Simulation summary

compound; case; theory; remark; result
p(2×2)-O/Ir(111) (0.25 ML, fcc hollow); "Cl atom (bonded to Si; one of 5 alike) of intact adsorbed Si2Cl6, adsorbate coverage of 0.98 per nm²"; r²SCAN ΔSCF on r²SCAN+rVV10 geometries; "not checked against measurements; at best metastable, as a reacted form is lower"; initial-state contribution to the chlorine 2p3/2 chemical shift from chlorine bonded to silicon in Si2Cl6 vapour, corrected by adding the adsorbate-free substrate's work function 0.48 eV
bare RuAl (110) substrate; Cl atom (bonded to W) of intact adsorbed WOCl4, adsorbate coverage of 1.00 per nm²; r²SCAN ΔSCF on r²SCAN+rVV10 geometries; "not checked against measurements; at best metastable, as a reacted form is lower"; initial-state contribution to the chlorine 2p3/2 chemical shift from chlorine bonded to tungsten in WOCl4 vapour, corrected by adding the adsorbate-free substrate's work function -1.36 eV
bare Cu(111) surface; Cl atom (bonded to Ta) of intact adsorbed TaCl5, adsorbate coverage of 1.14 per nm²; r²SCAN ΔSCF on r²SCAN+rVV10 geometries; not checked against measurements; initial-state part of the Cl 2p3/2 shift (relative to Cl bonded to Ta in gaseous TaCl5, 2.27 Å from its heavy neighbour, after adding the adsorbate-free surface's work function) -1.10 eV